Calculated properties

| Formula | Space group | System | Functional | Remark | Result |
|---|---|---|---|---|---|
| AlZnFe2 | I-4m2 | (100)-oriented surface, thickness t = 5.4 Å | r²SCAN+rVV10 | doubtful | spin polarization near EF -34.72 % |
| LuIr3B2 | P6/mmm | neutral B vacancy, 36-atom cell | MS-PBEl | - | density of states within about 0.4 eV of the Fermi energy 0.350 states/eV per atom |
| Zr2ZnSi | Amm2 | (010) surface, 3.8 Å film | DFT (r2SCAN) | - | average nearest-neighbour interatomic distance 2.575 Å; geometric slab thickness excluding atomic radii 2.470 Å; shortest interatomic distance 2.491 Å |
| NiZrGe | P4/nmm | - | PET-OMat-S (machine-learned potential) | - | compression modulus 145 GPa |
| AlCo8 | I4/mmm | - | EAM (force field) | without LO-TO splitting | top zone-centre optical mode 313 1/cm |
| Ag5MgSr | I-4m2 | - | MS-B86bl | - | density of states within about 0.2 eV of the Fermi energy 0.383 states/eV per atom |
| BiTeO4 | P1 | Sb substituting for Te (3-fold site), 1 in 8 | OFR2 | - | computed largest spacing between adjacent energy levels near the Fermi level 1.358 eV; computed electronic gap between occupied and empty levels 0.227 eV |
| TiRb2Cl4Br2 | I4/mmm | (100)-oriented surface, thickness t = 14.3 Å | HISS | - | computed minimum vertical band gap 3.721 eV |
| Zn2Cd5Se2Te5 | R3m | sulfur substituting for tellurium (site 1 of 5), 1 of 15 replaced | DFT (PBEsol) | - | a 4.385 Å; c-axis lattice parameter 75.53 Å; average bond length at the dopant site (4 nearest neighbors) 2.529 Å; relative variation of the volume per atom -1.548 % |
| Nb4SeS7 | P3m1 | - | HSE06+D3(BJ) | - | density of states within about 0.4 eV of the Fermi energy 0.402 states/eV per atom; ΔE_mix vs. P-3m1 NbSe2 and P-3m1 NbS2 1.011 meV atom⁻¹ |
| AlIn3Sc2N6 | P31m | oxygen substituting for nitrogen (next to 3 In and 1 Sc), 5.56% O-doped | DFT (r2SCAN) | doubtful | k at 589 nm 0.064 |
| CuLi4Cl5 | R3m | neutral lithium vacancy (site 1 of 4), vs. pure elements, 40 atoms/cell | DFT (r2SCAN) | - | E_form 3.74 eV |
| HfBi2SrO6 | R3 | - | DFT (r2SCAN) | - | a 6.001 Å; c-axis lattice parameter 15.04 Å |
| In2LaCsBr6 | R3 | neutral bromine vacancy (2-fold site), 30-atom supercell | DFT-LDA | - | total spin magnetic moment of the cell 1 Bohr magnetons; largest on-site spin moment 0.384 Bohr magnetons |
| B2PSb | R3m | (11-20)-oriented surface, thickness t = 10.4 Å | vdW-DF-cx | - | VBM depth below vacuum 4.72 eV |
| In2Pd4Ca | I4/mcm | (101)-oriented surface, thickness t = 11.6 Å | DFT (PBEsol) | - | E_surf 1.26 J/m² |
| magnesium indium oxide (MgIn2O4) | Imma | cadmium substituting for indium (6-fold site), 1 of 8 replaced | r²SCAN+rVV10 | - | total spin magnetic moment of the cell 1 Bohr magnetons; largest on-site spin moment 0.175 Bohr magnetons |
| RbAuCl4 | C2/c | Pt substituting for Au, 1 in 6 | DFT (r2SCAN) | - | total spin magnetic moment of the cell 1 Bohr magnetons; largest on-site spin moment 0.512 Bohr magnetons |
| Co2Fe3 | P4/mmm | (101)-oriented surface, thickness t = 11.0 Å | EAM (force field) | - | E_surf 1.96 J/m² |
| ZnCa3 | Pnma | (010)-oriented surface, thickness t = 9.9 Å | r²SCAN+rVV10 | - | work function 2.70 eV |
| In2AlSb3 | Cmc21 | Ge substituting for Al, 1 in 4 | hybrid DFT (HSE06) | - | density of states within about 0.4 eV of the Fermi energy 0.286 states/eV per atom |
| Ca2AgCu4As3 | P-4m2 | neutral Cu-on-As antisite (4-fold site), 30-atom cell, from the pure elements | DFT (PBEsol) | - | E_form 1.30 eV |
| BiAg3Te4 | C2/m | antimony substituting for tellurium (next to 4 Ag and 2 Bi), 1 of 12 replaced | DFT-LDA | - | density of states within about 0.4 eV of the Fermi energy 0.436 states/eV per atom |
| Al5As2Sb3 | R3m | (11-20)-oriented surface, thickness t = 6.3 Å | DFT-LDA | - | electron affinity χ 5.03 eV |